{"formula": "A15 V₃Au", "case": "Sb_Au, x_Sb = 12.5%", "xc": "optB88-vdW", "near-Fermi-level density of states (DOS, window half-width ≈ 0.4 eV) [states/eV per atom]": 1.344}
{"formula": "Cs₂LiAlCl₆", "sg": "P3̄m1, #164", "xc": "HSE", "cell parameter a [angstrom]": 7.319, "c [angstrom]": 6.100}
{"formula": "LaCoGa₆", "sg": "P4/mmm, #123", "case": "neutral Ga_La, 32-atom host supercell", "xc": "r²SCAN", "remark": "doubtful: the cell's symmetry or starting geometry may have kept it from a lower structure", "mean outward relaxation of the nearest neighbours around the defect [angstrom]": -0.021, "maximum host-atom displacement [angstrom]": 0.148}
{"formula": "AsSeCl", "sg": "C2/m", "xc": "PBEsol+D3", "incompressibility [GPa]": 32}
{"formula": "Ba₄Au₃Zn", "sg": "Pmm2, #25", "xc": "GGA-PBEsol", "near-Fermi-level density of states (DOS, window half-width ≈ 0.4 eV) [states/eV per atom]": 0.736}
{"formula": "Rb4Zn2PbSn", "sg": "Amm2", "case": "neutral Sn vacancy, 32-atom cell", "xc": "SOGGA", "remark": "doubtful: the moment doesn't fit the electron count, so bands are partly filled on this k-mesh", "net spin magnetisation per cell [Bohr magnetons]": 0.848, "largest atomic spin magnetic moment [Bohr magnetons]": 0.026}
{"formula": "CoTe", "sg": "P4/nmm, #129", "case": "Br_Te, site fraction 1/16", "xc": "MS1", "remark": "doubtful: it includes the strain energy of another functional's geometry", "substitution energy [eV]": 0.8}
{"formula": "BaMgAu₂Zn₂(101̄0) surface", "sg": "P3̄m1, #164", "case": "7.8 Å thick film", "xc": "HISS", "calculated bandgap [eV]": 0.0}
{"formula": "Sr₂MnO₃F(100) surface", "sg": "P4/nmm, #129", "case": "5.7 Å thick film", "xc": "optB88-vdW", "remark": "not the ground state", "net magnetization [μ_B/atom]": 0.6}
{"formula": "Zr₂GaSe₃S", "sg": "C2/m, #12", "xc": "PET-OMat-S (machine-learned potential)", "ΔH_f [eV/atom]": -1.2}
{"formula": "Ru₆Ge₂Si", "sg": "P6̄2m, #189", "xc": "optPBE-vdW", "ΔH_f [eV/atom]": 0.0}
{"formula": "AgHg₂AlSe₄(100) surface", "sg": "I4̄2m, #121", "case": "6.0 Å thick film", "xc": "HSE", "specific surface energy [J/m²]": 0.3}
{"formula": "Li₂TlMnBr₆", "sg": "P1̄, #2", "case": "neutral Liᵢ, 30-atom host supercell", "xc": "r²SCAN", "net spin magnetisation per cell [Bohr magnetons]": 13, "largest atomic spin magnetic moment [Bohr magnetons]": 4.422}
{"formula": "FeRh₃Al₂", "sg": "P4/mmm, #123", "case": "Ni_Fe, site fraction 1/4", "xc": "r²SCAN", "near-Fermi-level density of states (DOS, window half-width ≈ 0.4 eV) [states/eV per atom]": 0.361, "spin polarization near the Fermi level [%]": -44.17, "net spin magnetisation per cell [Bohr magnetons]": 14.84, "largest atomic spin magnetic moment [Bohr magnetons]": 3.495}
{"formula": "KCaBr₃", "sg": "R3̄, #148", "case": "neutral V_Ca, 30-atom cell, μ_i = μ_i(pure element)", "xc": "r²SCAN", "defect formation enthalpy ΔH_f [eV]": 9.4}
{"formula": "Zr₃IrN", "sg": "Cmcm, #63", "case": "Hf_Zr (15-fold site), site fraction 1/18", "xc": "r2SCAN+SOC", "remark": "doubtful: it includes the strain energy of another functional's geometry", "substitution energy [eV]": -0.1}
{"formula": "ScHf₂Rh₄Zn", "sg": "R3̄m, #166", "case": "Hg_Zn, site fraction 1/4", "xc": "r2SCAN+D3(BJ)-ATM", "substitution energy [eV]": 0.9}
{"formula": "SbSeO", "sg": "C2, #5", "xc": "rVV10", "cell parameter a [angstrom]": 15.43, "b [angstrom]": 4.003, "c [angstrom]": 4.244, "density ρ [g/cm^3]": 5.534, "mean nearest-neighbour distance [angstrom]": 2.176, "β (conventional cell) [degrees]": 97.04}
{"formula": "Ti₂WSi₂(100) surface", "sg": "P4/mbm, #127", "case": "9.7 Å thick film", "xc": "r2SCAN+SOC", "near-Fermi-level density of states (DOS, window half-width ≈ 0.2 eV) [states/eV per atom]": 0.691}
{"formula": "4H-ZnS", "case": "Bi_S (site 2 of 2), site fraction 1/16", "xc": "r2SCAN+rVV10", "remark": "doubtful: the moment doesn't fit the electron count, so bands are partly filled on this k-mesh", "net spin magnetisation per cell [Bohr magnetons]": 0.778, "largest atomic spin magnetic moment [Bohr magnetons]": 0.194}
{"formula": "UNi2", "sg": "P63/mmc", "xc": "r²SCAN", "near-Fermi-level density of states (DOS, window half-width ≈ 0.4 eV) [states/eV per atom]": 1.391, "spin polarization near the Fermi level [%]": 29.84, "largest atomic spin magnetic moment [Bohr magnetons]": 1.405}
{"formula": "Zn₅In₂Te₄Se₄", "sg": "C2, #5", "xc": "HSE", "ΔH_f [eV/atom]": -0.7}
{"formula": "AgCu₇", "sg": "Cmmm, #65", "case": "neutral V_Ag, 32-atom host supercell", "xc": "HSE", "near-Fermi-level density of states (DOS, window half-width ≈ 0.4 eV) [states/eV per atom]": 0.229}
{"formula": "HfTiTa₂Ge₂(100) surface", "sg": "I4mm, #107", "case": "7.6 Å thick film", "xc": "GGA-PBEsol", "E_vac − E_F [eV]": 4.2}